Simulation summary

According to DFT-PBEsol, Hf2SSeTe2 in Imm2, orthorhombic has an elastic Debye temperature θ_D of 175.4 K.

According to DFT-PBEsol, NaRuF6 in R-3, rhombohedral (remark: doubtful: it relaxed to a cell whose proportions differ from the given one's by over 8%) has an elastic Debye temperature θ_D of 176.8 K.

According to PET-MAD-S 1.6 (machine-learned potential), Rb2NaInICl3 in Pm, monoclinic has an elastic Debye temperature θ_D of 144.6 K.

According to DFT-PBEsol, HfMoGe2 in R-3m, rhombohedral has an elastic Debye temperature θ_D of 286.2 K.

At the DFT-PBEsol level, YTiIr2 in P4/mmm, tetragonal shows an elastic Debye temperature θ_D of 310.4 K.

According to DFT-PBEsol, LaRhP in P-6m2, hexagonal has an elastic Debye temperature θ_D of 272.4 K.

At the SevenNet-l3i5+D3(BJ) (machine-learned potential) level, Al2NP in Pmc21, orthorhombic shows an elastic Debye temperature θ_D of 525.8 K.

According to DFT-PBEsol, MgAgAsO4 in Cmcm has an elastic Debye temperature θ_D of 398.5 K.

At the DFT-PBEsol level, V3Ir5 in Amm2, orthorhombic shows an elastic Debye temperature θ_D of 444.9 K.

At the PBEsol+D3(BJ) level, KHI2 in I4/mcm, tetragonal shows an elastic Debye temperature θ_D of 143.2 K.

According to DFT-PBEsol, NaInS2 in P-3m1, trigonal has an elastic Debye temperature θ_D of 311.2 K.

At the DFT-PBEsol level, BeAg2TiS4 in I-42m, tetragonal shows an elastic Debye temperature θ_D of 229.5 K.

According to DFT-PBEsol, Nb4PdAg in Cmmm, orthorhombic has an elastic Debye temperature θ_D of 351.3 K.

According to DFT-PBEsol, PdSbAs in Pmn21, orthorhombic has an elastic Debye temperature θ_D of 253.8 K.

At the DFT (LDA) level, ordered Sn0.25Ge0.375Si0.375 in Amm2, orthorhombic shows an elastic Debye temperature θ_D of 367.0 K.

At the DFT-PBEsol level, RbLiCdTe2 in I-4m2 shows an elastic Debye temperature θ_D of 154.7 K.

At the DFT-r2SCAN level, FeIrSi8 in Cmmm, orthorhombic shows an elastic Debye temperature θ_D of 543.0 K.

At the DFT-PBEsol level, ZrZn2Sb in I-4m2, tetragonal shows an elastic Debye temperature θ_D of 364.0 K.

According to DFT-PBEsol, ZrIrCoAl in F-43m, cubic has an elastic Debye temperature θ_D of 371.4 K.

According to DFT-PBEsol, ScAuO2 in R-3m has an elastic Debye temperature θ_D of 321.5 K.

According to DFT-PBEsol, Cd2GeSiN4 in I-4, tetragonal has an elastic Debye temperature θ_D of 508.9 K.

According to DFT-HSE06, Cs2CdGeS4 in I-4, tetragonal has an elastic Debye temperature θ_D of 175.1 K.

According to DFT-PBEsol, WPt in Amm2, orthorhombic has an elastic Debye temperature θ_D of 359.9 K.

At the DFT-HSE06 level, CaMgAg4Se8 in I-4, tetragonal shows an elastic Debye temperature θ_D of 169.8 K.